CuAu-I ordered In0.5Ga0.5As [P-4m2, no. 115], vacancy–silicon complex (Vac_Ga–Si_In), In and Ga in alternate (001) planes (the real alloy is mostly random), charge -2; r²SCAN (remark: such values missed their lab check; one k-point can split like atoms by about 0.3 eV); initial-state shift in As 3d core-electron binding energy (ΔCEBE) from its perfect-crystal value, for a single atom 1.2 Å from the defect center: -0.60 eV; initial-state shift in As 3d core-electron binding energy (ΔCEBE) from its perfect-crystal value, for a single atom 3.0 Å from the defect center: -0.92 eV; initial-state shift in As 3d core-electron binding energy (ΔCEBE) from its perfect-crystal value, for a single atom 3.1 Å from the defect center: -0.03 eV; arsenic 3d initial-state core-level shift (CLS) in binding energy with respect to the pristine crystal, for the one atom with the lower value among 2 inequivalent types 3.2 Å from the center of the defect: -0.98 eV; As 3d BE shift vs. defect-free bulk in the initial-state approximation (single atom 3.2 Å from the defect centre, higher-valued of 2 environments at this distance): 0.01 eV; initial-state shift in As 3d core-electron binding energy (ΔCEBE) from its perfect-crystal value, for a single atom 4.1 Å from the defect center: -1.00 eV